wurtzite AlAs, +3% biaxial strain in (0001), no Poisson relaxation by GFN1-xTB (tight binding) => strain energy 17.76 meV per atom, mean in-plane stress (negative in compression) 4.046 GPa
CdZn2Te3 [C2221], +2.25% biaxial strain in the (100) plane, other dimensions held by bond-order (force field) => strain energy 9.144 meV per atom, mean in-plane stress (negative in compression) 2.094 GPa
MoW$_2$O$_9$ [Cmmm, #65], +2% biaxial strain in (001), no Poisson relaxation by DFT-PBEsol => strain energy 15.97 meV per atom, mean in-plane stress (negative in compression) 8.579 GPa
HgSnSe$_2$ [Cm, #8], (001) in-plane biaxial strain of +0.5% by PBE+D3(BJ) => strain energy 0.193 meV per atom, mean in-plane stress (negative in compression) 0.229 GPa
wurtzite HgTe, +1.5% biaxial strain in (11$\bar{2}$0), no Poisson relaxation by Stillinger-Weber (force field) => strain energy 4.385 meV per atom, mean in-plane stress (negative in compression) 1.353 GPa
Mg3ZnO4 [P4/mmm], -3.6% uniaxial strain along [001] by vdW-DF-cx => strain energy 10.72 meV per atom, uniaxial normal stress (compression negative) -10.52 GPa
In2GaAs3 [Imm2], -1% biaxial strain in the (001) plane by PBE+D3(BJ) => strain energy 1.402 meV per atom, mean in-plane stress (negative in compression) -0.836 GPa
ordered InP$_{0.25}$As$_{0.75}$ [R3m, #160], (0001) in-plane biaxial strain of +4.5% by GFN1-xTB (tight binding) => strain energy 30.03 meV per atom, mean in-plane stress (negative in compression) 3.794 GPa